TaRu (P4/mmm), +1% biaxial strain in the (100) plane, other dimensions held | HSE | density of states within about 0.2 eV of the Fermi level: 0.634 states/eV per atom | mean Fermi velocity: 7.197 10⁵ m/s
Cr3Si-type V3Ge, +1.5% [110] uniaxial strain | GGA-PBEsol | density of states within about 0.2 eV of the Fermi level: 1.499 states/eV per atom | energy relative to the unstrained cell: 0.803 meV/atom | uniaxial stress, positive in tension: 2.150 GPa
Rh5Cu2 (Immm), on the lattice of Co5Cu2 | HSE | density of states within about 0.2 eV of the Fermi level: 0.671 states/eV per atom
cubic Pd6In2B (Fm-3m) | mBEEF | density of states within about 0.2 eV of the Fermi level: 0.371 states/eV per atom